| Crystal | Case | Method | Remark | Result |
|---|---|---|---|---|
| c-silicon | Ta_{Si}, charge 0, spin 1/2, about D2d symmetry, nucleus: Si with 4 Si at 2.35 to 2.36 Å, 7.71 Å from the atom with the most spin, mean of 8 alike | DD-PBE0 on HSE06 geometries | the isotropic part lacks core polarization | ²⁹Si isotropic hyperfine coupling constant -2.28 MHz; ²⁹Si anisotropic HFCC A_aniso (A∥ = A_iso + 2A_aniso) 0.09 MHz |
| gaseous SiMe(NHMe) | name: methyl(methylamido)silicon | ωB97M-V//ωB97X-D3(BJ) | - | cation relaxation energy (E_relaxed − E_neutral geometry) -0.46 eV |